NbVTiN3 (P3m1, No. 156) was studied in SCAN, where its volume equals 9.7 A^3/atom.